Simulation summary

When Mg$_{2}$K$_{2}$SeS$_{2}$ in C2/m, #12 is calculated with r2SCAN+rVV10, the ΔE(VB1–VB2) is 0.80 eV.
When Rb3KCdCl6 in R-3c is calculated with r2SCAN+rVV10, the ΔE(VB1–VB2) is 0.00 eV.
When MoSrON$_{2}$ in P1, #1 is calculated with r²SCAN, the ΔE(VB1–VB2) is 0.16 eV.
When ZrNI in R-3m is calculated with r2SCAN+rVV10, the ΔE(VB1–VB2) is 0.00 eV.
We ran r²SCAN on In$_{3}$PdK$_{3}$O$_{8}$ in R$\bar{3}$m, #166 and found that its ΔE(VB1–VB2) is 0.00 eV.
We ran r²SCAN on K2NaAg3(CN)6 in P-31m and found that its ΔE(VB1–VB2) is 0.00 eV.
When MgSnP$_{2}$O$_{8}$ in C2/m, #12 is calculated with r²SCAN, the ΔE(VB1–VB2) is 0.43 eV.
When AgInGe2O6 in C2/c is calculated with r²SCAN, the ΔE(VB1–VB2) is 0.05 eV.
We ran r²SCAN on W$_{3}$Lu$_{2}$Ba$_{6}$O$_{18}$ in R$\bar{3}$m, #166 and found that its ΔE(VB1–VB2) is 0.00 eV.
We ran r²SCAN on BeAl2B28 in P1 and found that its ΔE(VB1–VB2) is 0.41 eV.
When SiOCl$_{2}$ in P$\bar{1}$, #2 is calculated with r2SCAN+rVV10, the ΔE(VB1–VB2) is 0.01 eV.
When RbNa2AuO2 in Pnnm is calculated with r²SCAN, the ΔE(VB1–VB2) is 0.00 eV.
When VHgTlO$_{5}$ in C2/c, #15 is calculated with r²SCAN, the ΔE(VB1–VB2) is 0.25 eV.
When Ca3SbP in Pnma is calculated with r2SCAN+rVV10, the ΔE(VB1–VB2) is 0.00 eV.
When Zn$_{2}$KCs$_{2}$F$_{7}$ in I4/mmm, #139 is calculated with r²SCAN, the ΔE(VB1–VB2) is 0.06 eV.
We ran r²SCAN on BiTeO$_{3}$F in Pca2$_{1}$, #29 and found that its ΔE(VB1–VB2) is 0.03 eV.